Calculated properties

- half-Heusler FeTaSb, (001)-plane biaxial strain: -1%: WC (remark: doubtful) mean electron effective mass 0.32 m_e
- orthorhombic ZrTiCrN$_3$ in Imm2: DFT (PBE) formation energy -1.27 eV/atom
- orthorhombic AlGa$_5$As$_6$ in C222: PET-OMat-S (machine-learned potential) bulk modulus 60 GPa
- hexagonal TiCo$_6$SiGe$_5$ in P6mm, -0.75% [0001] uniaxial strain: MACE-MPA-0 (machine-learned potential) energy relative to the unstrained cell 0.756 meV/atom, uniaxial stress, positive in tension -2.531 GPa